Calculated properties

DFT (r2SCAN) predicts that Te_Mo (site 1 of 2) in β-MgMoO4 (C2/m) (1 in 4) has a unit-cell parameter a of 10.33 Å, a b-axis lattice constant of 9.236 Å, a c-axis lattice parameter of 7.037 Å, a mean dopant–neighbour distance over the 4 closest atoms of 1.816 Å and a lattice volume change on a per-atom basis of 0.317 %.

DFT-PBEsol predicts that a (111) film of DyAl3 (about 7 Å thick, with La for the outermost Dy) has an electron work function of 3.10 eV.

r²SCAN+SOC gives GaMoTa2 (P4/mmm) a formation energy of -0.21 eV/atom.

DFT-PBEsol predicts that Al2B2GaN5 (Imm2) (remark: without LO-TO splitting) has a highest Γ-point phonon frequency of 983 cm-1.

DFT-PBEsol predicts that AgAuLa2Mg4 (Amm2) has a lowest zone-center optical phonon frequency (negative if imaginary) of 59.41 cm-1.

PET-OMat-S+D3(BJ) (machine-learned potential) predicts that neutral V_Sb (site 3 of 3) in Al3InPSb3 (Pmm2) (32-atom cell, from the pure elements) has a formation energy of 3.26 eV.

DFT-PBEsol gives As2ScTi3 (I4mm) a cell volume per atom of 16.4 Å^3/atom.

hybrid DFT (HSE06) predicts that P substituting for S (site 2 of 3) in LaS2 (Pnma) (1 in 32) has a theoretical E_LUMO − E_HOMO of 0.000 eV.

DFT-PBEsol predicts that P3SbSn2Zn2 (P1) has a cell volume per atom of 24.2 Å^3/atom.

hybrid DFT (HSE06) gives Ge_Ga in Ga6LaY2 (P-31m) (1 in 18) a substitution energy of -0.16 eV.

hybrid DFT (HSE06) gives Bi4Cs4HgRb4Zn (C2/m) a theoretical electronic band gap of 0.85 eV.

hybrid DFT (HSE06) predicts that Li substituting for Ti in ramsdellite TiO2 (Pnma) (1 in 8) has a substitution energy of 10.25 eV.

DFT (r2SCAN) predicts that neutral Kr_i in AgBaBi (P-6m2) (24-atom cell) has a DOS near EF (about ±0.4 eV) of 0.167 states/eV per atom.

GAM predicts that a neutral Se vacancy (6-fold site) in a sheet of Mg2Al2S2Se3 (36-atom cell) has an electron affinity of 3.02 eV.

DFT-PBEsol gives neutral Au_Sn in AgAuSn (F-43m) (24-atom cell) a DOS near EF (about ±0.4 eV) of 0.371 states/eV per atom.

hybrid DFT (HSE06) gives a neutral Ca vacancy (next to 2 Ca and 6 Mg) in Ca4Mg3 (R-3) (28-atom cell) a DOS near EF (about ±0.4 eV) of 0.747 states/eV per atom.

PBEsol+DMFT gives Cd substituting for Nb in D022 NbAl3 (I4/mmm) (20% Cd) a largest long-lived d-shell local moment in the paramagnetic state of 0.047 μB and a largest instantaneous d-electron local moment of 1.733 μB.

BEEF-vdW gives a (110) slab of CoRu2Sc3 (about 9 Å thick ({110} on the underlying cubic axes), with Rh for the outermost Co) an electron work function of 4.20 eV.

MACE-MPA-0 (machine-learned potential) predicts that Ge3Si3VW2 (110) (I4mm) (4.6 Å film) has a specific surface energy of 1.36 J m⁻².

DFT (r2SCAN) gives neutral Hf_V (site 1 of 4) in HfV8W3 (P3m1) (36-atom cell) a mean radial displacement of the defect's first coordination shell (positive outward) of 0.080 Å and a largest host-atom relaxation distance of 0.082 Å.

DFT-PBEsol predicts that AlCa4Zn (P4/mmm) has a lowest zone-center optical phonon frequency (negative if imaginary) of 59.46 cm-1.

MS-B86bl predicts that a neutral Pt vacancy (site 4 of 4) in TiPt9Cu2 (P4/mmm) (48-atom cell) has a DOS near EF (about ±0.4 eV) of 0.855 states/eV per atom.

DFT (LDA) gives Ca4MgTe5 (R-3m) an electron band mass of 0.38 m_0.

DFT-PBEsol gives InSn5 (010) (Cmmm) (21.6 Å film) (remark: doubtful) a specific surface energy of 0.50 J m⁻².

revPBE0 predicts that Hg2SSe3TeZn3 (Pm) has a theoretical electronic band gap of 1.37 eV.

DFT (LDA) gives I substituting for Se (next to 4 Hg) in Hg2ZnSe3 (P3m1) (1 in 12) (remark: doubtful: it includes the strain energy of another functional's geometry) a substitution energy of 0.17 eV.

GAM gives Pt_Nb in trigonal LiNbO3 (1 in 8) a substitution energy of 8.89 eV.

DFT (r2SCAN) predicts that a neutral Sc-on-Al antisite (next to 3 Al, 12 Fe and 1 Sc) in ScFe8Al3 (P3m1) (36-atom cell, from the pure elements) has a formation energy of -0.44 eV.

DFT (r2SCAN) predicts that NbSe6Te2W3 (P3m1) has a DOS near EF (about ±0.4 eV) of 0.245 states/eV per atom.

DFT-PBEsol gives Ag_Mg (9-fold site) in AuGa2Mg2 (C2/m) (1 in 12) a DOS near EF (about ±0.4 eV) of 0.297 states/eV per atom.

hybrid DFT (HSE06) gives Ge2W (I4/mmm) a DOS near EF (about ±0.4 eV) of 0.147 states/eV per atom.

DFT-PBEsol gives a (10-10) slab of Ca2In6Mg (about 11 Å thick (on the ordered crystal's own axes), with Tl for the outermost In) a mean nearest-neighbour distance of 3.022 Å, a thickness between the outermost atoms of 9.816 Å and a minimum distance d_min from a substitution site to any atom in the rest of the slab of 2.963 Å.